Computed values

gas-phase reaction Cu(nacnac)(NH3) → Cu(nacnac) + NH3, nacnac: N,N'-dimethyl-2,4-pentanediiminato | PBE0-D3(BJ) (remark: this method missed its lab check) | entropy of reaction, ΔS_rxn (T = 298 K, P = 1 bar): 125 J/(mol K)